r²SCAN+U+rVV10 gives CaInVCl6 (No. 149) a zz component of the Ca electric-field-gradient tensor in its principal axis system of 1.27 ×10²¹ V/m², an asymmetry parameter of the electric field gradient at Ca of 0.00, a modulus of the calcium nuclear quadrupole coupling e²Qq/h of 1.26 MHz, a highest nuclear quadrupole resonance frequency of calcium of 0.269 MHz, a zz component of the In electric-field-gradient tensor in its principal axis system of -1.54 ×10²¹ V/m² and an asymmetry parameter of the electric field gradient at In of 0.00.